compound & method & remark & d(Ta–Br) at the transition state for the bond being cleaved [Å] & Br-Al separation at the saddle point for the nascent bond [Å] & transition-state imaginary-mode wavenumber with immobile slab atoms, sign dropped [cm⁻¹] & transition-state net Bader charge of the adsorbate [e] & ΔE_ZPE‡ for the forward reaction [eV] \\
\hline
elementary step TaBr₅* + AlI₂* → TaBr₄* + AlBrI₂* on Al-terminated Al₃Ta(110) & rev-vdW-DF2 & close to its periodic image, so may depend on the cell's size & 3.12 & 3.06 & 60 & -2.69 & -0.01 \\